DFT results

Task: estimate the r2SCAN+rVV10 result for a Cl atom (bonded to W, and to Ru of the surface; one of 2 alike) of intact adsorbed WCl5 on pristine Ru(0001) (surface coverage 0.99 nm⁻²) (remark: at best metastable, as a reacted form is lower).
Answer: interatomic distance between bonded Cl and W atoms 2.38 Å, adsorbate–substrate bond distance d(Cl–Ru) 2.40 Å and perpendicular height above the outermost heavy atom of the adsorbate-free substrate 2.5 Å